Simulation summary

| crystal | symmetry | case | method | remark | result |
|---|---|---|---|---|---|
| Na2AuSb | Cmcm | vacancy on the sodium sublattice | hybrid DFT (HSE06) | - | E(0/-) - E_VBM 0.01 eV; E_CBM - E(0/-) 0.65 eV |
| CoGa2Al | Cmcm | (001) slab, outermost layer Ga, subsurface CoAl | DFT (r2SCAN) | - | γ_surf 1.41 J/m^2 |
| SmCu4Ag | F-43m | (100) slab, outermost layer half a plane of Cu, subsurface Sm | DFT (r2SCAN) | - | workfunction 3.47 eV |
| Ba6Au3In | P21/m | neutral vacancy on the barium sublattice, Wyckoff position 2e at (0.03, 0.25, 0.39), Ba-rich limit | DFT (r2SCAN) | - | formation energy E_f 1.20 eV |
| strontium orthostannate | P42/ncm | (110) slab, outermost layer Sr2SnO4, subsurface O, from the bulk band edges | DFT (r2SCAN) | - | E_vac − E_CBM 1.33 eV |
| VAu4 | I4/m | (121) surface, ending in VAu4 over VAu4 | DFT (r2SCAN) | - | local magnetic moment of the topmost V atoms 2.44 μB |
| perovskite-type YRh3B | Pm-3m | (111) surface, ending in B over YRh3 | DFT (r2SCAN) | - | workfunction 4.69 eV |
| corundum (aluminium oxide) | - | silicon-oxygen pair (Si(Al)–O(i)) | DFT (r2SCAN) | - | metastable E(+/0) - E_VBM 3.34 eV; metastable E(0/-) - E_VBM 2.80 eV; metastable E(-/2-) - E_VBM 6.51 eV; metastable E(2-/3-) - E_VBM 6.69 eV |
| scandium selenite | P63/m | native oxygen interstitial | DD-RSH-CAM | - | E(0/2-) - E_VBM 5.76 eV; E_CBM - E(0/2-) 2.23 eV |
| polar orthorhombic hafnium dioxide | - | migration of the S(O)–V(O) pair, 2+ charge state | hybrid DFT (HSE06) | this method missed its lab check | energy barrier to migration along [0 0 1] 1.61 eV |
| Pt2B | P63/mmc | (0001) slab, outermost layer Pt, subsurface B | DFT (r2SCAN) | - | scalar surface stress ½ Tr f (positive if tensile) 4.2 N/m |
| orthorhombic trilithium hexafluoroaluminate | - | hole self-trapping | DFT (r2SCAN) | - | energy gain of the trapped state over the delocalized state 2.03 eV; height of the level above the top of the valence band 4.58 eV; strain energy of the distorted lattice 2.55 eV; barrier height for site-to-site hopping 0.42 eV |
| 4H-silicon carbide | - | aluminum substitutional on carbon, Wyckoff site 2b, x = 1/3, y = 2/3, z = 0.44 | r2SCAN with HSE06 band edges | - | E(3+/2+) - E_VBM 0.47 eV; E_CBM - E(3+/2+) 2.67 eV; E(2+/+) - E_VBM 0.74 eV; E_CBM - E(2+/+) 2.40 eV |
| La(H2PO2)3·H2O | P-1 | - | r2SCAN+rVV10 | - | electron affinity of the monolayer 0.74 eV; geometric thickness of one layer (without vdW radii) 8.25 Å; bulk layer spacing d 6.76 Å; closest interlayer contact distance 1.81 Å |
| Ca3Si9B36C | R3m | neutral vacancy on the calcium sublattice, Ca-rich | DFT (r2SCAN) | - | formation energy E_f 4.13 eV |
| InSbSe | Pm | arsenic substitutional on selenium, Wyckoff position 1a at (0.6, 0, 0.86), chemical potentials most favourable to the defect | r2SCAN+rVV10 with HSE06 band edges | - | formation energy in the 0 charge state with the Fermi level at the valence band maximum 1.06 eV; formation energy in the -1 charge state with the Fermi level at the valence band maximum 1.18 eV |
| CdBeTe2 | Pmc21 | (010) surface, ending in Cd over Te | r2SCAN+rVV10 | - | vertical relaxation of surface cadmium (negative towards the centre of the slab) -0.60 Å |
| CuAlTe0.208S1.792 | I-42d | random alloy | r2SCAN+rVV10 | - | V/N 19.0 A^3/atom |
| Zr3Fe2Si3 | Cmcm | (010) slab, outermost layer 2 Zr, subsurface 2 Si | DFT (r2SCAN) | - | scalar surface stress ½ Tr f (positive if tensile) 1.0 N/m |
| hafnium pentatelluride | Cmcm | neutral vacancy on the tellurium sublattice, 8f (0, 0.43, 0.65), under tellurium-rich growth conditions | r2SCAN+rVV10 | - | unrelaxed defect formation energy 1.53 eV |
| Sr6Al7O16F | I-42d | fluorine antisite on the oxygen site, 16e Wyckoff site, (x, y, z) = (0.07, 0.19, 0.31) | r2SCAN with HSE06 band edges | - | E_ZPL (hole capture, initial charge -1) 4.60 eV; Franck–Condon relaxation energy on hole trapping by the -1 charge state 2.04 eV; PL band maximum ħω_max for radiative capture of a VBM hole in charge state -1 2.56 eV; spectral width of the emission at T = 300 K (h⁺ capture, initial q = -1) 0.84 eV |
| MnP-type palladium monogermanide | - | dilute limit of As doping | DFT (r2SCAN) | it replaces Ge | enthalpy of dissolution per solute atom at saturation 0.33 eV; solute-induced volume change 1.5 Å³ per solute atom |
| LiH | Fm-3m | Li vacancy, in the growth that favours it most | r2SCAN with HSE06 band edges | - | formation energy in the +1 charge state with the Fermi level at the valence band maximum 0.63 eV; formation energy in the -1 charge state with the Fermi level at the valence band maximum 3.80 eV |
| AgBS2 | C2/c | (13-1) surface, ending in S over B, from the bulk band edges | r2SCAN+rVV10 | - | VBM depth below vacuum 5.33 eV |